Computed values

At the DFT-r2SCAN level, RbPaB2O6 (C2/c) shows an energy above the hull (EAH) of 29 meV/atom, a cohesive energy of 6.64 eV per atom, a mass density of 4.74 g/cc and a DFT+SOC formation energy of -2.993 eV per atom. According to DFT-r2SCAN, RbInSiO4 (P31c) has an energy separation between the two highest valence bands of 0.00 eV. According to r2SCAN+rVV10, Y3N2 (R-3m) has a fractional change in magnetic moment per fractional change in volume of -0.16 and a bulk modulus of elasticity of 103 GPa. According to DFT-r2SCAN, Rh3VMg2 (P4/mmm) has a spectral width of the indefinite-permittivity range of 0.00 eV and a mean interband ε″ (800–2500 nm) of 45. According to r2SCAN+U+rVV10, SnCr2Rb3Br9 (P-3m1) has a density of states at the Fermi energy of 0.093 per eV per atom. At the DFT-r2SCAN level, MoYC2 (Pnma) shows an yttrium 4d occupation number per atom of 2.0, a molybdenum 4d occupation number per atom of 4.8, a carbon 2p occupation number per atom of 3.2 and a C 2p-band center vs. E_F (occupied states) of -3.38 eV. According to DFT-r2SCAN, the 119Sn Mössbauer resonance in SnHfRa2O6 (Fm-3m) has a tin isomer shift referenced to SnO2 or CaSnO3 of 0.10 mm/s and a QS(Sn) of 0.00 mm/s. At the r2SCAN+rVV10 level, CuTlKCl3 (Cmcm) shows a theoretical smallest direct gap of 2.01 eV and a theoretical band gap with SOC of 1.86 eV. According to r2SCAN+rVV10, GaIn2LiI4 (P2/m) has an average volume per atom of 36 A^3/atom. According to r2SCAN+U+rVV10 shifted to the HSE06 gap, VMgCs2Cl6 (P-3m1) has a n_⊥c (λ = 589 nm) of 1.72 and a RI at 589 nm (along c) of 1.74. According to r2SCAN+rVV10, C18H34N4O10U (P-1) has a theoretical smallest direct gap of 2.20 eV and a theoretical band gap with SOC of 2.01 eV. According to DFT-r2SCAN, Sr3In2Sn4 (C2/m) has a CIELAB lightness L* of 78, a CIELAB red-green coordinate a* of 0.00, a b* (CIELAB color) of -4 and a chroma C* of 4.